formula	symmetry	functional	remark	resistivity–mean free path product for transport along a, constant-λ approximation [×10⁻¹⁶ Ω m²]	ρ₀λ product along b (constant mean free path approximation) [×10⁻¹⁶ Ω m²]	resistivity–mean free path product for transport along c, constant-λ approximation [×10⁻¹⁶ Ω m²]	direction-averaged ρ₀λ product (constant mean free path approximation) [×10⁻¹⁶ Ω m²]
orthorhombic CoGe₂Y	Cmcm	HSE06	not checked against measurements; this method has a lower state, which isn't used	11.7	37.5	9.34	13.7